First-principles data

Calculations on (Mg, Zr)-codoped w-AlN with Mg on 16.7% and Zr on 16.7% of cation sites ((0001) film at +3% biaxial strain, one quasi-random Al32Mg8Zr8N48 cell, lowest unconstrained path found for polarization reversal in 48 formula units) with DFT (LDA) (remark: not checked against measurements) yield a polarisation switching barrier of 38.4 meV per formula unit.
With DFT-PBEsol, we obtain for ZrO2:(Zn,Mo) in the polar Pca2₁ phase, on 3.12% and 3.12% of cation sites respectively (stress-free, one quasi-random Zr30ZnMoO64 cell, uniform polarization reversal with the polar and spacer layers swapping roles) (remark: not checked against measurements; another path to the same state is lower) a polarisation switching barrier of 86.6 meV per formula unit.
Calculations on ZrO2:(Sr,Ta) in the polar Pca2₁ phase, on 6.25% and 12.5% of cation sites respectively (stress-free, one quasi-random Zr26Ta4Sr2O64 cell, uniform polarization reversal through the tetragonal structure) with HSE06 on r2SCAN+rVV10 geometries (remark: not checked against measurements; probably an upper bound; the tetragonal structure is distorted) yield a polarisation switching barrier of 30.0 meV per formula unit.
With DFT-r2SCAN, we obtain for ZrO2 in the polar orthorhombic Pca2_1 structure with S substituted on 1.56% of the anion sites (stress-free, Zr32O63S cell, lowest unconstrained path found for polarization reversal in 32 formula units) (remark: not checked against measurements; its saddle is one of uniform reversal) a polarisation switching barrier of 41.1 meV per formula unit.
With HSE06 on r2SCAN+rVV10 geometries, we obtain for O-substituted wurtzite Al0.75Sc0.25N (anion-site fraction 6.25%) with compensating cation vacancies (cation-site fraction 2.08%) ((0001) film at -1% biaxial strain, one quasi-random Al35Sc12N45O3 cell, lowest unconstrained path found for polarization reversal in 48 formula units) (remark: not checked against measurements) a polarisation switching barrier of 69.8 meV per formula unit.
With HSE06 on r2SCAN+rVV10 geometries, we obtain for polar o-ZrO2 with 6.25% of the cations replaced by Ce ((111) film at +1% biaxial strain, one quasi-random Zr30Ce2O64 cell, lowest unconstrained path found for polarization reversal in 32 formula units) (remark: not checked against measurements; its saddle is one of uniform reversal) a polarisation switching barrier of 26.5 meV per formula unit.
Calculations on polar o-Hf0.5Zr0.5O2 with 12.5% of the cations replaced by Ce ((001) film at -2% biaxial strain, one quasi-random Hf14Zr14Ce4O64 cell, uniform polarization reversal with the polar and spacer layers swapping roles) with DFT (LDA) (remark: not checked against measurements) yield a polarisation switching barrier of 25.6 meV per formula unit, a ΔE(reversed − initial), same dopant site occupancy of 6.9 meV per formula unit and a switched charge density along c divided by two (P_s) of 53.0 μC/cm2.
With DFT (LDA), we obtain for (Zn, W)-codoped w-AlN with Zn on 12.5% and W on 4.17% of cation sites (stress-free, one quasi-random Al40Zn6W2N48 cell, uniform polarization reversal through the layered hexagonal structure) (remark: not checked against measurements) a polarisation switching barrier of 157.2 meV per formula unit, a ΔE(reversed − initial), same dopant site occupancy of 3.5 meV per formula unit and a switched charge density along c divided by two (P_s) of 132.4 μC/cm2.
With DFT (LDA), we obtain for wurtzite-structure Al0.75Sc0.25N with 6.25% cation-site occupancy by zirconium and 2.08% charge-compensating metal-site vacancies ((0001) film at -3% biaxial strain, one quasi-random Al32Sc12Zr3N48 cell, uniform polarization reversal through the layered hexagonal structure) (remark: not checked against measurements) a polarisation switching barrier of 347.6 meV per formula unit, a ΔE(reversed − initial), same dopant site occupancy of 9.0 meV per formula unit and a switched charge density along c divided by two (P_s) of 121.2 μC/cm2.
With r2SCAN+rVV10, we obtain for polar orthorhombic (Pca21) Hf0.5Zr0.5O2 ((011) film at +1% biaxial strain, one quasi-random Hf16Zr16O64 cell, uniform polarization reversal with oxygen crossing the cation planes, through Pbcm) (remark: not checked against measurements) a polarisation switching barrier of 149.8 meV per formula unit, a switched charge density along c divided by two (P_s) of 68.6 μC/cm2 and an out-of-plane component of the spontaneous polarization (P_s) of 48.0 μC/cm2.
Calculations on Hf0.5Zr0.5O2:(Mg,Ta) in the polar Pca2₁ phase, on 6.25% and 12.5% of cation sites respectively (stress-free, one quasi-random Hf13Zr13Ta4Mg2O64 cell, uniform polarization reversal through the tetragonal structure) with DFT (LDA) (remark: not checked against measurements; the tetragonal structure is distorted) yield a polarisation switching barrier of 55.3 meV per formula unit, a ΔE(reversed − initial), same dopant site occupancy of -7.2 meV per formula unit and a switched charge density along c divided by two (P_s) of 55.8 μC/cm2.
With DFT-r2SCAN, we obtain for wurtzite AlN with Ca on 8.33% of the cation sites and Zr on 8.33% of the cation sites ((0001) film at +3% biaxial strain, one quasi-random Al40Ca4Zr4N48 cell, lowest unconstrained path found for polarization reversal in 48 formula units) (remark: not checked against measurements) a polarisation switching barrier of 57.3 meV per formula unit.
Calculations on wurtzite-structure Zn0.67Mg0.33O with 12.5% cation-site occupancy by aluminum and 6.25% charge-compensating metal-site vacancies (stress-free, one quasi-random Zn23Mg16Al6O48 cell, lowest unconstrained path found for polarization reversal in 48 formula units) with r2SCAN+rVV10 (remark: not checked against measurements) yield a polarisation switching barrier of 17.9 meV per formula unit.
Calculations on polar orthorhombic (Pca2_1) HfO2, Al on 6.25% of cation sites, Gd on 6.25% of cation sites, compensating O vacancies on 3.12% of O sites (stress-free, one quasi-random Hf28Al2Gd2O62 cell, lowest unconstrained path found for polarization reversal in 32 formula units) with HSE06 on r2SCAN+rVV10 geometries (remark: not checked against measurements; the polar phase is strongly distorted; the saddle is unconfirmed) yield a polarisation switching barrier of 27.1 meV per formula unit.
With HSE06 on r2SCAN+rVV10 geometries, we obtain for polar o-phase (Pca21) ZrO2 containing uncompensated O vacancies at a site concentration of 1.56% ((111) film at 0% biaxial strain, Zr32O63 cell, lowest unconstrained path found for polarization reversal in 32 formula units) (remark: not checked against measurements; a path that begins at a vacancy wasn't tried) a polarisation switching barrier of 38.5 meV per formula unit.
With DFT-PBEsol, we obtain for (Mg, Ti)-codoped w-AlN with Mg on 8.33% and Ti on 8.33% of cation sites ((0001) film at -2% biaxial strain, one quasi-random Al40Mg4Ti4N48 cell, uniform polarization reversal through the layered hexagonal structure) (remark: not checked against measurements) a polarisation switching barrier of 438.1 meV per formula unit, a ΔE(reversed − initial), same dopant site occupancy of 5.5 meV per formula unit and a switched charge density along c divided by two (P_s) of 138.5 μC/cm2.
Calculations on (Sr, Si)-codoped w-GaN with Sr on 8.33% and Si on 8.33% of cation sites (stress-free, one quasi-random Ga40Sr4Si4N48 cell, uniform polarization reversal through the layered hexagonal structure) with HSE06 on r2SCAN+rVV10 geometries (remark: not checked against measurements) yield a polarisation switching barrier of 462.3 meV per formula unit.
Calculations on Pca2₁ ZrO2 with 6.25% Er on cation sites, compensated by vacancies on 1.56% of O sites ((001) film at +2% biaxial strain, one quasi-random Zr30Er2O63 cell, uniform polarization reversal with the polar and spacer layers swapping roles) with DFT-r2SCAN (remark: not checked against measurements; probably an upper bound) yield a polarisation switching barrier of 8.7 meV per formula unit.
Calculations on polar orthorhombic (Pca21) HfO2 with Ca on 6.25% of the cation sites and W on 6.25% of the cation sites (stress-free, one quasi-random Hf28Ca2W2O64 cell, uniform polarization reversal with oxygen crossing the cation planes, through Pbcm) with r2SCAN+rVV10 (remark: not checked against measurements) yield a polarisation switching barrier of 150.9 meV per formula unit, a ΔE(reversed − initial), same dopant site occupancy of 1.0 meV per formula unit and a switched charge density along c divided by two (P_s) of 68.1 μC/cm2.
With r2SCAN+rVV10, we obtain for ZrO2:(Ba,Ta) in the polar Pca2₁ phase, on 3.12% and 6.25% of cation sites respectively (stress-free, one quasi-random Zr29Ta2BaO64 cell, uniform polarization reversal with oxygen crossing the cation planes, through Pbcm) (remark: not checked against measurements) a polarisation switching barrier of 117.6 meV per formula unit, a ΔE(reversed − initial), same dopant site occupancy of 0.3 meV per formula unit and a switched charge density along c divided by two (P_s) of 66.0 μC/cm2.
With DFT (LDA), we obtain for the polar Pca2₁ phase of ZrO2 with 6.25 cat.% Sc and Cl on 3.12% of anion sites (stress-free, one quasi-random Zr30Sc2O62Cl2 cell, uniform polarization reversal with oxygen crossing the cation planes, through Pbcm) (remark: not checked against measurements) a polarisation switching barrier of 109.6 meV per formula unit, a ΔE(reversed − initial), same dopant site occupancy of 1.8 meV per formula unit and a switched charge density along c divided by two (P_s) of 61.8 μC/cm2.
With DFT (LDA), we obtain for Be-doped wurtzite ZnO with Be on 8.33% of cation sites ((0001) film at +2% biaxial strain, one quasi-random Zn44Be4O48 cell, lowest unconstrained path found for polarization reversal in 48 formula units) (remark: not checked against measurements) a polarisation switching barrier of 55.2 meV per formula unit.
With DFT-PBEsol, we obtain for Pca2₁ ZrO2 with 6.25% Tm on cation sites, compensated by vacancies on 1.56% of O sites (stress-free, one quasi-random Zr30Tm2O63 cell, uniform polarization reversal with oxygen crossing the cation planes, through Pbcm) (remark: not checked against measurements) a polarisation switching barrier of 137.7 meV per formula unit, a ΔE(reversed − initial), same dopant site occupancy of 2.1 meV per formula unit and a switched charge density along c divided by two (P_s) of 66.3 μC/cm2.
Calculations on wurtzite AlN with Zn on 16.7% of the cation sites and Zr on 16.7% of the cation sites ((0001) film at -2% biaxial strain, one quasi-random Al32Zn8Zr8N48 cell, uniform polarization reversal through the layered hexagonal structure) with r2SCAN+rVV10 (remark: not checked against measurements) yield a polarisation switching barrier of 445.3 meV per formula unit, a ΔE(reversed − initial), same dopant site occupancy of -7.9 meV per formula unit and a switched charge density along c divided by two (P_s) of 130.3 μC/cm2.